Calculated properties

According to r2SCAN+rVV10, the band of the bend of CH bonded to two C and Ru (mixed with the C-C stretch of CH bonded to two C and Ru; the 4th highest in wavenumber of 5 such; one mode per cell) at the reacting site before the step O-Ru(C5H5)* + H2O → O-Ru(OH)* + CpH (earlier: RuCp2 binds at O-H and loses Cp as CpH) on alpha-cristobalite SiO2 (101) surface carrying 4.9 × 10¹⁴ single silanols/cm² (1.6 nm² cell) (remark: such values missed their lab check in r2SCAN+rVV10) has a ν̃_harm of 990 cm⁻¹ and a harmonic frequency with H replaced by D of 768 cm⁻¹.

According to ωB97M-V/C-PCM//B3LYP-D4, H3O⁺-driven hydrolytic Si–O bond breaking in aqueous solution for Si(CH2OH)(OH)2–OSiH3, a cluster model of a low-k film or silane monolayer (3 further explicit waters, etchant at 1 mol/L, associative path) (remark: this method missed its lab check; in ωB97M-V/SMD it lies below a neighboring minimum, so is no barrier from that side; probably too high, as the hydronium must stay beside the bond) has a Gibbs energy change at 25 °C on going from the separated reactants to transition state 1 (Si-O formation accompanied by 2 H transfers) of 74.0 kJ/mol and a free energy of the second transition state (Si–O bond breaking and hydrogen transfer) with respect to the isolated reactants at 25 °C of 73.8 kJ/mol.